Calculated properties

LaAg3Ni4O12 in No. 204 was studied in DFT-r2SCAN, where its density equals 7.27 g/cm³, its energy above competing phases equals 9 meV/atom, its cohesive energy equals 4.36 eV/atom and its states at Fermi level equals 0.15 per eV per atom.
As measured, Li2ZrTeO6 (R3) has a band gap of 4.06 eV. Within G0W0 with the Bethe-Salpeter equation (from r2SCAN), Li2ZrTeO6 in No. 146 (remark: estimated for the indirect exciton, with the direct one at 5.15 eV) is found to have a calculated optical gap by G0W0 and the Bethe-Salpeter equation of 4.82 eV.